{"formula": "monoclinic Sr3Ag4Si2", "sg": "C2/m", "xc": "r²SCAN", "interband ε_2 at 0.5 eV": 67, "interband ε_2 at 0.75 eV": 28, "interband ε_2 at 1 eV": 23, "interband ε_2 at 1.25 eV": 16, "interband ε_2 at 1.5 eV": 20, "interband ε_2 at 2 eV": 16}
{"formula": "monoclinic Ba2AlTe4", "sg": "P21/m", "xc": "r2SCAN+rVV10", "Ba 5p orbital occupancy per atom": 6.0, "Ba 5p-band center vs. E_F (occupied states) [eV]": -13.52, "Al 3p orbital occupancy per atom": 2.0, "Te 5s orbital occupancy per atom": 1.8, "Te 5s-band center vs. E_F (occupied states) [eV]": -10.80, "Te 5p orbital occupancy per atom": 4.9}
{"formula": "Hf3Au2In3", "sg": "P-62m", "xc": "r²SCAN", "density of electronic states at ε_F [per eV per atom]": 0.56}
{"formula": "monoclinic Y3RuGe3", "sg": "C2/m", "xc": "r²SCAN", "Ge 4p orbital occupancy per atom": 2.9, "Ge 4p-band center vs. E_F (occupied states) [eV]": -2.77}
{"formula": "orthorhombic CoSn2", "sg": "Cmce", "xc": "r²SCAN", "C44 [GPa]": 58.4, "C55 [GPa]": 49.2, "C66 [GPa]": 49.6}
{"formula": "Zr2Au3Al4", "sg": "Cmce", "xc": "r²SCAN", "ρλ along the worst axis [×10⁻¹⁶ Ω m²]": 64.1}
{"formula": "ZrRhIrSn", "sg": "I-4m2", "xc": "r²SCAN", "lightness (L*)": 78, "CIELAB a*": 2, "b*": -3, "CIELAB chroma C*": 4}
{"formula": "orthorhombic Ba2Cu3As4", "sg": "Ibam", "xc": "r²SCAN", "C11 [GPa]": 111, "C12 [GPa]": 39.4, "C13 [GPa]": 36.8, "C22 [GPa]": 107, "C23 [GPa]": 43.0, "C33 [GPa]": 96.3}
{"formula": "triclinic Rb2KNp2O7", "sg": "P-1", "xc": "r2SCAN+U", "mean net atomic charge of Rb from Bader analysis [e]": 0.86, "mean net atomic charge of K from Bader analysis [e]": 0.86, "mean net atomic charge of Np from Bader analysis [e]": 2.75, "mean net atomic charge of O from Bader analysis [e]": -1.15}
{"formula": "EuSi2", "sg": "P6/mmm", "xc": "r²SCAN", "mean net atomic charge of Eu from Bader analysis [e]": 1.25, "mean net atomic charge of Si from Bader analysis [e]": -0.62}
{"formula": "monoclinic CdSbP", "sg": "C2", "xc": "HSE", "calculated smallest direct gap [eV]": 1.36, "calculated fundamental gap including spin–orbit effects [eV]": 0.70, "calculated E_g^dir (with SOC) [eV]": 1.27}
{"formula": "monoclinic Cs3Sc2PuTe6", "sg": "C2/m", "xc": "HSE", "calculated E_g [eV]": 1.7}
{"formula": "monoclinic C12H6N18ORb2", "sg": "C2/c", "xc": "r2SCAN+rVV10", "electric field gradient V_zz at Rb [×10²¹ V/m²]": -3.92, "(V_xx − V_yy)/V_zz at the Rb site": 0.43, "abs(C_Q) for Rb [MHz]": 12.6, "maximum rubidium nuclear quadrupole resonance (NQR) frequency [MHz]": 6.52, "electric field gradient V_zz at O [×10²¹ V/m²]": -13.8, "(V_xx − V_yy)/V_zz at the O site": 0.83}
{"formula": "orthorhombic ScNiAl4", "sg": "Cmcm", "xc": "r²SCAN", "density of electronic states at ε_F [per eV per atom]": 0.32}
{"formula": "ScPd2Zn", "sg": "I4/mmm", "xc": "r²SCAN", "interband ε_2 at 3 eV": 11, "interband ε_2 at 5 eV": 10}
{"formula": "orthorhombic Ti2Mn2Sn", "sg": "Cmmm", "xc": "r²SCAN", "Ti 3d orbital occupancy per atom": 2.9, "Ti 3d-band center vs. E_F (occupied states) [eV]": -1.60, "Mn 3d orbital occupancy per atom": 5.7, "Mn 3d-band center vs. E_F (occupied states) [eV]": -2.54, "Sn 5s orbital occupancy per atom": 1.5, "Sn 5s-band center vs. E_F (occupied states) [eV]": -7.76}